compound, symmetry, functional, remark, formation enthalpy [eV atom⁻¹], measured
GaLa2O6Sc, "P4/mmm, no. 123", DFT (PBEsol), -, -3.1, -
ordered Mg0.25Cd0.25Zn0.5O, "Pm, no. 6", DFT (PBEsol), doubtful: it includes the strain energy of another functional's geometry, -1.6, -
CoGeNiSi, "Pmmm, no. 47", MACE-MPA-0 (machine-learned potential), -, -0.2, -
AgAlCl4, "P-42c, no. 112", DFT (PBEsol), -, -1.2, -
CuKO, "F-43m, no. 216", WC, -, -0.2, -
Ge11Sn, "P3m1, no. 156", revPBE+SOC, doubtful: it includes the strain energy of another functional's geometry, 0.0, -
Al10TaW, "P312, no. 149", rSCAN, -, -0.2, -
TaTi3Si2Ge2, Pmmm, DFT (PBE), -, -0.4, -
NaNbSSe, "P-6m2, no. 187", PET-OMAD-S+D3(BJ) (machine-learned potential), -, -1.3, -
Al7As6Sb, "R3m, no. 160", DFT (PBE), doubtful: it includes the strain energy of another functional's geometry, -0.4, -
melilite-type Ba2CoO7Si2, -, PBE+U, -, -3.1, -
CoFe2Ni, P4mm, DFT (PBE), -, 0.0, -
PbSSeSn, "Amm2, no. 38", rev-vdW-DF2, -, -0.5, -
In4NPAs2, P1, PBE+D3(BJ), doubtful: it includes the strain energy of another functional's geometry, 0.0, -
Ca2HfO6Ru, "C2/m, no. 12", DFT (PBEsol), -, -2.7, -
CdCoO3, Pm-3m, LAK, doubtful: it includes the strain energy of another functional's geometry, -1.0, -
MgZnO2, P3m1, optB88-vdW, -, -2.4, -
BaO6PbRu2, "Imm2, no. 44", PW91, doubtful: it includes the strain energy of another functional's geometry, -1.4, -
ordered Ti0.5Hf0.5S2, "P-3m1, no. 164", DFT (PBE), doubtful: it includes the strain energy of another functional's geometry, -1.5, -
Hf2MoO8V, "Cmm2, no. 35", DFT (PBEsol), -, -2.9, -
NbSi4W, "Cmme, no. 67", DFT (PBE), -, -0.4, -
monoclinic CsHO4S, -, MACE-MPA-0 (machine-learned potential), -, -1.7, "formation enthalpy = -1158.1 kJ/mol, or -1.7147 eV/atom (298 K)"
HfSi4WZr2, "Pm, no. 6", PET-OMat-S (machine-learned potential), -, -0.6, -
LiV2O5, Pmmn, LAK, doubtful: it includes the strain energy of another functional's geometry, -2.6, -